First-principles data

| compound | symmetry | theory | result |
|---|---|---|---|
| CaFH | F-43m, #216 | DFT-r2SCAN | electron density of states mass 10 m_e; effective density of conduction states at 300 K 8.4e+20 per cm³; distance to the next conduction band 2.70 eV; hole mass 2.5 m_e; hole density of states mass 6.1 m_e; effective density of valence states at 300 K 3.8e+20 per cm³ |
| Cs4Rb3NaBr8 | R-3m | r2SCAN+rVV10 | electron density of states mass 0.38 m_e; effective density of conduction states at 300 K 5.9e+18 per cm³; distance to the next conduction band 0.65 eV; hole mass 4.2 m_e; hole density of states mass 6.9 m_e; effective density of valence states at 300 K 4.6e+20 per cm³ |
| AuK4O4 | I4/m, #87 | DFT-r2SCAN | electron density of states mass 12 m_e; effective density of conduction states at 300 K 1.1e+21 per cm³; distance to the next conduction band of its spin 2.75 eV; distance to the conduction bottom of the other spin 2.74 eV; hole mass 4.0 m_e; hole density of states mass 7.8 m_e |
| Na2SnTe4U | P2/m, #10 | r2SCAN+rVV10 | electron density of states mass 3.7 m_e; effective density of conduction states at 300 K 1.8e+20 per cm³; distance to the next conduction band of its spin 0.18 eV; distance to the conduction bottom of the other spin 1.04 eV; hole mass 0.48 m_e; hole density of states mass 0.48 m_e |
| Ag2AuCl8Na | P2/m, #10 | r2SCAN+rVV10 | electron density of states mass 11 m_e; effective density of conduction states at 300 K 9.2e+20 per cm³; distance to the next conduction band of its spin 0.00 eV; hole mass 7.5 m_e; hole density of states mass 11 m_e; effective density of valence states at 300 K 9.4e+20 per cm³ |
| CuF2N2 | C2/m, #12 | r2SCAN+rVV10 | electron density of states mass 31 m_e; effective density of conduction states at 300 K 4.3e+21 per cm³; distance to the next conduction band of its spin 0.21 eV; hole mass 10 m_e; hole mass within layers 6.7 m_e; hole density of states mass 10 m_e |
| Ca2PaS6Tl3 | C2/m, #12 | r2SCAN+rVV10 | electron density of states mass 16 m_e; effective density of conduction states at 300 K 1.6e+21 per cm³; distance to the next conduction band 0.00 eV; hole mass 0.72 m_e; hole density of states mass 0.83 m_e; effective density of valence states at 300 K 1.9e+19 per cm³ |
| Ca5GaBr5 | C2/m | r2SCAN+rVV10 | electron density of states mass 0.56 m_e; effective density of conduction states at 300 K 1.1e+19 per cm³; distance to the next conduction band 0.07 eV; hole mass 1.5 m_e; hole density of states mass 2.7 m_e; effective density of valence states at 300 K 1.1e+20 per cm³ |
| C9H8BrNO2 | P-1, #2 | r2SCAN+rVV10 | electron density of states mass 8.2 m_e; effective density of conduction states at 300 K 5.9e+20 per cm³; distance to the next conduction band 0.12 eV; hole mass 1.9 m_e; hole density of states mass 3.1 m_e; effective density of valence states at 300 K 1.4e+20 per cm³ |
| TlHgAlF6 | Imma | DFT-r2SCAN | electron density of states mass 3.0 m_e; effective density of conduction states at 300 K 1.3e+20 per cm³; distance to the next conduction band 1.58 eV; hole mass 4.6 m_e; hole density of states mass 6.8 m_e; effective density of valence states at 300 K 4.5e+20 per cm³ |
| BaCuLaTe3 | Pnma, #62 | r2SCAN+rVV10 | electron density of states mass 0.61 m_e; effective density of conduction states at 300 K 1.2e+19 per cm³; distance to the next conduction band 0.26 eV; hole mass 0.86 m_e; hole density of states mass 1.0 m_e; effective density of valence states at 300 K 2.6e+19 per cm³ |
| TiSn2O4 | P42/mbc | DFT-r2SCAN | electron density of states mass 1.9 m_e; effective density of conduction states at 300 K 6.5e+19 per cm³; distance to the next conduction band 0.04 eV; hole mass 1.2 m_e; hole density of states mass 2.8 m_e; effective density of valence states at 300 K 1.2e+20 per cm³ |
| BaSe3Zr | Pm-3m, #221 | r2SCAN+rVV10 | electron density of states mass 0.97 m_e; effective density of conduction states at 300 K 2.4e+19 per cm³; distance to the next conduction band 0.00 eV; hole mass 0.78 m_e; hole density of states mass 2.2 m_e; effective density of valence states at 300 K 8e+19 per cm³ |
| B4Li6O9 | P21/c, #14 | DFT-r2SCAN | electron density of states mass 0.72 m_e; effective density of conduction states at 300 K 1.5e+19 per cm³; distance to the next conduction band 0.00 eV; hole mass 15 m_e; hole density of states mass 11 m_e; effective density of valence states at 300 K 8.7e+20 per cm³ |
| NiSc2NpO8 | C2/m | r2SCAN+U | electron density of states mass 0.93 m_e; effective density of conduction states at 300 K 2.2e+19 per cm³; distance to the next conduction band of its spin 0.09 eV; distance to the conduction bottom of the other spin 0.19 eV; hole mass 3.1 m_e; hole density of states mass 3.5 m_e |
| AsCrO6Tl | C2, #5 | DFT-r2SCAN | electron density of states mass 2.5 m_e; effective density of conduction states at 300 K 9.8e+19 per cm³; distance to the next conduction band of its spin 0.84 eV; distance to the conduction bottom of the other spin 0.38 eV; hole mass 2.3 m_e; hole density of states mass 1.6 m_e |
| FeLi4O7Si2 | Cc, #9 | r2SCAN+U | electron density of states mass 8.2 m_e; effective density of conduction states at 300 K 5.9e+20 per cm³; distance to the next conduction band of its spin 0.00 eV; distance to the conduction bottom of the other spin 0.09 eV; hole density of states mass 21 m_e; effective density of valence states at 300 K 2.4e+21 per cm³ |
| La2CoTi3O10 | I-4m2 | r2SCAN+U | electron density of states mass 1.3 m_e; effective density of conduction states at 300 K 3.6e+19 per cm³; distance to the next conduction band of its spin 0.21 eV; hole mass 9.6 m_e; hole density of states mass 6.7 m_e; effective density of valence states at 300 K 4.3e+20 per cm³ |
| AcAg(SeO3)2 | R-3 | DFT-r2SCAN | electron density of states mass 8.3 m_e; effective density of conduction states at 300 K 6e+20 per cm³; distance to the next conduction band 0.63 eV; hole mass 8.5 m_e; hole density of states mass 22 m_e; effective density of valence states at 300 K 2.5e+21 per cm³ |
| LiSrGdSe3 | C2/m | r2SCAN+rVV10 | electron density of states mass 0.47 m_e; effective density of conduction states at 300 K 8.2e+18 per cm³; distance to the next conduction band of its spin 0.71 eV; hole mass 0.96 m_e; hole density of states mass 2.0 m_e; effective density of valence states at 300 K 6.9e+19 per cm³ |
| CaSnSe3 | R-3 | r2SCAN+rVV10 | electron density of states mass 0.20 m_e; effective density of conduction states at 300 K 2.2e+18 per cm³; distance to the next conduction band 0.81 eV; hole mass 1.0 m_e; hole density of states mass 4.6 m_e; effective density of valence states at 300 K 2.5e+20 per cm³ |
| C6H7BrO3 | P212121 | r2SCAN+rVV10 | electron density of states mass 2.9 m_e; effective density of conduction states at 300 K 1.2e+20 per cm³; distance to the next conduction band 0.00 eV; hole mass 7.3 m_e; hole density of states mass 5.6 m_e; effective density of valence states at 300 K 3.3e+20 per cm³ |
| I2Pb | P63mc, #186 | r2SCAN+rVV10 | electron density of states mass 0.47 m_e; effective density of conduction states at 300 K 8.2e+18 per cm³; distance to the next conduction band 0.00 eV; hole mass 1.1 m_e; hole density of states mass 1.1 m_e; effective density of valence states at 300 K 2.8e+19 per cm³ |
| Br4GaNa2Tl | P2/m, #10 | r2SCAN+rVV10 | electron density of states mass 0.75 m_e; effective density of conduction states at 300 K 1.6e+19 per cm³; distance to the next conduction band 0.06 eV; hole mass 0.83 m_e; hole density of states mass 1.1 m_e; effective density of valence states at 300 K 3e+19 per cm³ |
| ClCu6IrO8 | Fm-3m, #225 | DFT-r2SCAN | electron density of states mass 8.1 m_e; effective density of conduction states at 300 K 5.7e+20 per cm³; distance to the next conduction band of its spin 0.00 eV; hole mass 1.3 m_e; hole density of states mass 1.5 m_e; effective density of valence states at 300 K 4.8e+19 per cm³ |
| HfLiMnS4 | Imma, #74 | DFT-r2SCAN | electron density of states mass 1.3 m_e; effective density of conduction states at 300 K 3.7e+19 per cm³; distance to the next conduction band of its spin 1.38 eV; hole mass 1.5 m_e; hole density of states mass 6.1 m_e; effective density of valence states at 300 K 3.8e+20 per cm³ |
| Sr3ScRhO6 | R-3c | DFT-r2SCAN | electron density of states mass 14 m_e; effective density of conduction states at 300 K 1.3e+21 per cm³; distance to the next conduction band 0.00 eV; hole mass 2.7 m_e; hole density of states mass 2.9 m_e; effective density of valence states at 300 K 1.2e+20 per cm³ |
| Br2I4K2Pu | C2/m, #12 | r2SCAN+rVV10 | electron density of states mass 15 m_e; effective density of conduction states at 300 K 1.5e+21 per cm³; distance to the next conduction band of its spin 0.22 eV; hole mass 1.2 m_e; hole density of states mass 2.1 m_e; effective density of valence states at 300 K 7.6e+19 per cm³ |
| BeCl4RbTl | P21/m, #11 | r2SCAN+rVV10 | electron density of states mass 2.4 m_e; effective density of conduction states at 300 K 9.5e+19 per cm³; distance to the next conduction band 0.29 eV; hole mass 2.0 m_e; hole density of states mass 4.8 m_e; effective density of valence states at 300 K 2.6e+20 per cm³ |
| Al2Na2S6Sn | C2/m, #12 | DFT-r2SCAN | electron density of states mass 2.1 m_e; effective density of conduction states at 300 K 7.4e+19 per cm³; distance to the next conduction band 1.54 eV; hole mass 0.72 m_e; hole density of states mass 4.7 m_e; effective density of valence states at 300 K 2.6e+20 per cm³ |
| CoO4RhZn | Imma, #74 | r2SCAN+U | electron density of states mass 0.81 m_e; effective density of conduction states at 300 K 1.8e+19 per cm³; distance to the next conduction band 0.45 eV; hole mass 1.9 m_e; hole density of states mass 1.8 m_e; effective density of valence states at 300 K 6.3e+19 per cm³ |
| Cs2FeO4Tl | I-4, #82 | r2SCAN+U | electron density of states mass 0.85 m_e; effective density of conduction states at 300 K 2e+19 per cm³; distance to the next conduction band of its spin 0.69 eV; hole mass 13 m_e; hole density of states mass 12 m_e; effective density of valence states at 300 K 9.9e+20 per cm³ |